Computed values

r²SCAN+U run on NiV3O8 (space group P1) (remark: the magnetic order is undecided) finished: net magnetic moment μ = 0.2 μB per atom
DFT-r2SCAN run on Ta3GaSi (space group Cmmm) finished: net magnetic moment μ = 0.0 μB per atom
DFT-r2SCAN run on SrY4Mg5 (space group P4/mmm) (remark: the magnetic order is undecided) finished: net magnetic moment μ = 0.0 μB per atom
DFT-r2SCAN run on ReCo2B4 (space group Immm) (remark: the magnetic order is undecided) finished: net magnetic moment μ = 0.1 μB per atom